crystal  system  method  remark  ²⁷Al C_Q [MHz]  integrated spin magnetization in the atom's Voronoi volume [electrons]
aluminum nitride (AlN)  Ge_Al–S_N pair, charge +1, spin 1/2, about Cs symmetry, nucleus: Al with 4 N at 1.88 to 1.92 Å, 2.67 Å from the atom with the most spin, mean of 2 alike  r2SCAN on HSE06 geometries  this charge is never the stable one  -2.64  0.042
α-Al₂O₃  point defect Coᵢ, charge +1, spin 1, about S6 symmetry, nucleus: Al with 6 O at 1.83 to 2.03 Å, 2.81 Å from the atom with the most spin, mean of 6 alike  r2SCAN on HSE06 geometries  -  1.89  -0.002